We ran r2SCAN with HSE06 band edges on Au3Cu on an In2AsP(001) substrate (remark: this method failed its lab check) and found that its ΦBn is 0.07 eV and its ΦBp is 0.68 eV.